At the HSE06 level, a Si vacancy near the interface of SiO2 on relaxed Si0.5Ge0.5(001) (0.8 Å into the Si0.5Ge0.5 from interface 2, at a site bonded to 1 Ge + 2 O + 1 Si) (remark: one site in one model; one charge is only metastable; includes a wider rearrangement of the stack; this method missed its lab check; includes rebonding) shows a vertical level above valence band of Si0.5Ge0.5 (charge +1 to 0) of 0.41 eV, a relaxation energy after the vertical transition (charge +1 to 0) of 0.62 eV and a mass-weighted displacement ΔQ between the charge states (+1/0) of 17.4 amu^½ Å.